DFT results

r2SCAN+U run on monoclinic NaFe5O8 (space group #12) finished: density = 4.70 g/cm³
r2SCAN+rVV10 run on rhombohedral Ba2Ca2As2Te (space group #166) finished: net moment = 0.00 μB/atom
r2SCAN+rVV10 run on monoclinic MnNi2P2 (space group #11) finished: volume = 13.7 Å³/atom
r2SCAN+rVV10 run on cubic Dy3HgC (space group #221) finished: volume = 22.9 Å³/atom
r2SCAN+rVV10 run on tetragonal LiVCl2F4 (space group #139) finished: calculated band gap = 1.45 eV
r2SCAN+rVV10 run on CaHgO2 (space group R-3m) finished: energy of formation = -1.96 eV/atom
r²SCAN run on trigonal ScZr2ReCu2 (space group #164) finished: density = 8.59 g/cm³, cohesive energy = 5.35 eV/atom, states at Fermi level = 0.76 per eV per atom
r2SCAN+rVV10 run on Ba2P2S6 (space group P21/c) finished: energy to give off solid S = 1.06 eV per S atom, mass that the first step gives off as S = 24.2 %